| Formula | Symmetry | Case | Theory | Result |
|---|---|---|---|---|
| Li3CuHgZnSnSiS8 | P2 | - | HSE06 | computed direct band gap 2.50 eV; computed E_gap with SO coupling 2.49 eV |
| monoclinic Y3PuGe3 | C2 | - | r2SCAN | cell volume per atom 24.9 A^3/atom |
| Ir2Si | P-62m | no spin | r2SCAN | cell volume per atom 13.9 A^3/atom |
| orthorhombic TiW3 | Immm | (114)-oriented surface | r2SCAN | work function φ 4.28 eV |